Q: What does ωB97M-V//ωB97X-D3(BJ) give for the dipolar dissociation (DD) channel e⁻ + IrH2Cl2 → H⁻ + [IrHCl2]⁺ + e⁻ (gas phase) (remark: not checked against measurements)?
A: The 0 K thermochemical threshold energy is 11.70 eV.

Task: estimate the B2GP-PLYP-D3(BJ)//ωB97X-D3(BJ) result for the gas-phase dissociative ionization e⁻ + Al(acac)3 → Al(acac)2⁺ + acac + 2 e⁻ (acac: acetylacetonato) (remark: not checked against measurements).
Answer: 0 K thermochemical threshold energy 9.14 eV

Q: What does CCSD(T)//ωB97X-D3(BJ) give for the RuOCl2 + Cl⁻ channel of DEA to gaseous RuOCl3 (remark: not checked against measurements; some of this molecule's thresholds have a large triples correction; a ground state's spin is unsure; spin-contaminated)?
A: The 0 K thermochemical threshold energy is -1.31 eV.

Q: What does B2GP-PLYP-D3(BJ)//ωB97X-D3(BJ) give for the gas-phase DEA reaction SiF3(NCO) + e⁻ → SiF2(NCO)⁻ + F (remark: not checked against measurements)?
A: The 0 K thermochemical threshold energy is 4.44 eV.